Relaxed structures from a DFT study of the reaction WF6 → WF5* + F* (dissociative adsorption) on bare Ti(0001)

They can include metastable forms and reference structures, such as a clean host or a free molecule. Learned potentials proposed many of the starting structures, and made any amorphous part.

A slab (F6Ti64W), relaxed in r2SCAN+rVV10 with the first 32 atoms held:
71
Lattice="11.7103 0 0 -5.8552 10.1414 0 0 0 25" pbc="T T F"
Ti 0 1.69 6
Ti 2.928 1.69 6
Ti 5.855 1.69 6
Ti 8.783 1.69 6
Ti -1.464 4.226 6
Ti 1.464 4.226 6
Ti 4.391 4.226 6
Ti 7.319 4.226 6
Ti -2.928 6.761 6
Ti 0 6.761 6
Ti 2.928 6.761 6
Ti 5.855 6.761 6
Ti -4.391 9.296 6
Ti -1.464 9.296 6
Ti 1.464 9.296 6
Ti 4.391 9.296 6
Ti 1.464 0.845 8.313
Ti 4.391 0.845 8.313
Ti 7.319 0.845 8.313
Ti 10.246 0.845 8.313
Ti 0 3.381 8.313
Ti 2.928 3.381 8.313
Ti 5.855 3.381 8.313
Ti 8.783 3.381 8.313
Ti -1.464 5.916 8.313
Ti 1.464 5.916 8.313
Ti 4.391 5.916 8.313
Ti 7.319 5.916 8.313
Ti -2.928 8.451 8.313
Ti 0 8.451 8.313
Ti 2.928 8.451 8.313
Ti 5.855 8.451 8.313
Ti 2.93 1.732 10.744
Ti 0.042 6.74 10.742
Ti 5.816 6.74 10.744
Ti 4.411 9.343 10.748
Ti -0.03 1.653 10.752
Ti 5.889 1.651 10.753
Ti -1.513 4.214 10.756
Ti 1.474 4.232 10.756
Ti 4.382 4.232 10.753
Ti 7.37 4.217 10.753
Ti 2.928 6.741 10.756
Ti -2.927 6.811 10.752
Ti -4.348 9.271 10.756
Ti -1.506 9.271 10.754
Ti 1.448 9.347 10.752
Ti 8.782 1.69 10.967
Ti 1.486 0.84 12.91
Ti 4.372 0.838 12.91
Ti 0.008 3.379 12.868
Ti 5.848 3.382 12.866
Ti -1.457 5.94 12.902
Ti 7.315 5.939 12.905
Ti -0.014 8.435 12.906
Ti 2.931 8.439 12.856
Ti 5.869 8.434 12.909
Ti 2.929 3.392 12.976
Ti 1.472 5.907 12.981
Ti 4.384 5.905 12.981
Ti -2.927 8.452 13.02
Ti 7.233 0.798 13.177
Ti 10.33 0.793 13.161
Ti 8.779 3.477 13.179
F 7.514 0.899 15.144
F 8.822 3.199 15.142
F 10.066 0.943 15.151
W 8.798 1.687 16.521
F 7.291 2.465 17.251
F 10.273 2.358 17.433
F 8.796 0.204 17.665

A slab (F6Ti64W, net moment 4 μB), relaxed in r2SCAN+rVV10 with the first 32 atoms held:
71
Lattice="11.7103 0 0 -5.8552 10.1414 0 0 0 25" pbc="T T F"
Ti 0 1.69 6
Ti 2.928 1.69 6
Ti 5.855 1.69 6
Ti 8.783 1.69 6
Ti -1.464 4.226 6
Ti 1.464 4.226 6
Ti 4.391 4.226 6
Ti 7.319 4.226 6
Ti -2.928 6.761 6
Ti 0 6.761 6
Ti 2.928 6.761 6
Ti 5.855 6.761 6
Ti -4.391 9.296 6
Ti -1.464 9.296 6
Ti 1.464 9.296 6
Ti 4.391 9.296 6
Ti 1.464 0.845 8.313
Ti 4.391 0.845 8.313
Ti 7.319 0.845 8.313
Ti 10.246 0.845 8.313
Ti 0 3.38 8.313
Ti 2.928 3.38 8.313
Ti 5.855 3.38 8.313
Ti 8.783 3.38 8.313
Ti -1.464 5.916 8.313
Ti 1.464 5.916 8.313
Ti 4.391 5.916 8.313
Ti 7.319 5.916 8.313
Ti -2.928 8.451 8.313
Ti 0 8.451 8.313
Ti 2.928 8.451 8.313
Ti 5.855 8.451 8.313
Ti -1.445 4.236 10.743
Ti 1.45 4.218 10.721
Ti 2.883 6.733 10.704
Ti -0.013 6.753 10.721
Ti 5.868 6.82 10.729
Ti -4.413 9.283 10.73
Ti 4.449 9.276 10.73
Ti 8.749 1.638 10.766
Ti -0.005 1.725 10.754
Ti 2.983 1.655 10.801
Ti 4.445 4.205 10.784
Ti 7.256 4.221 10.769
Ti -2.9 6.738 10.755
Ti 1.473 9.348 10.782
Ti -1.462 9.361 10.804
Ti 5.865 1.698 10.909
Ti 1.466 0.822 12.901
Ti 10.23 0.813 12.906
Ti 2.867 3.416 12.909
Ti 8.804 3.392 12.859
Ti 1.454 5.91 12.912
Ti 7.283 5.917 12.908
Ti 4.399 5.973 12.854
Ti 0.002 8.38 12.912
Ti 2.981 8.426 12.854
Ti -2.945 8.465 12.903
Ti 0.001 3.385 12.957
Ti -1.458 5.914 12.955
Ti 5.882 8.464 12.995
Ti 7.317 0.864 13.228
Ti 5.873 3.368 13.236
Ti 4.48 0.9 13.333
F 4.083 2.818 14.339
F 0.09 9.736 14.341
F 7.526 1.176 15.264
F 6.253 3.377 15.269
W 5.605 1.532 15.694
F 5.67 0.037 16.774
F 4.356 2.344 16.782
